| compound | functional | shear modulus [GPa] | Young's modulus [GPa] |
|---|---|---|---|
| β-ZnOHCl | DFT (r2SCAN) | 15 | 39 |